A surface Mo atom (bonded to 10 Mo, and to C and O of the adsorbate; 0.1 Å above the adsorbate-free surface's top heavy atom) beside intact adsorbed acetone on bare Mo(110) (coverage 0.89 per nm²) was studied in PBEsol ΔSCF on r2SCAN+rVV10 geometries, where its Mo 3d5/2 binding energy (referenced to the Fermi level, calibrated to one measured line) equals 227.81 eV and its ΔE_B(Mo 3d5/2) relative to the substrate line equals -0.09 eV.